DFT results

AlGaInN3(0 0 1) slab in #4, 14.6 Å thick
functional: SCAN
ionization energy: 6.30 eV

Li2Te, (111) slab, about 11 Å thick, with sodium in place of the outermost lithium
functional: GGA-PBE
ionization energy: 2.77 eV